Calculated properties

yttrium indium gallium oxide (YInGa$_2$O$_6$) (space group Cm)
functional: PBE
electron effective mass m*: 0.27 m₀

Ge$_2$Sc$_2$SeTe$_4$ (space group Cm)
functional: PBEsol
remark: doubtful
electron effective mass m*: 0.50 m₀

InPS2Te2 (space group C2), -3% biaxial strain in the (001) plane
functional: LDA
remark: doubtful: the gap is so narrow that the bands may be inverted
electron effective mass m*: 0.35 m₀

Sn$_2$SbTaO$_6$ (space group I4/m)
functional: PBE
electron effective mass m*: 0.37 m₀